When trigonal platinum sulfide (PtS2) [P-3m1, trigonal] is calculated with MACE-MPA-0 (machine-learned potential) (remark: doubtful: it includes the strain energy of another functional's geometry), the E_form is -0.3 eV per atom. As measured, it has a formation enthalpy of -108.8 kJ/mol, or -0.3759 eV/atom. When ZrTa2Ge2Si4 [C2] is calculated with PBEsol (remark: doubtful: it includes the strain energy of another functional's geometry), the E_form is -0.5 eV per atom. When monoclinic intermetallic Pt2AgCu3 [Pm, monoclinic] is calculated with PBEsol, the E_form is -0.1 eV per atom. We ran PBE on In5PSb4 [R3m] and found that its E_form is -0.1 eV per atom.